DFT results

| crystal | space group | theory | density [g/cm³] | energy above competing phases [meV/atom] |
|---|---|---|---|---|
| monoclinic MoYBa₂O₆ | C2/m, no. 12 | r2SCAN+U | 6.20 | -26 |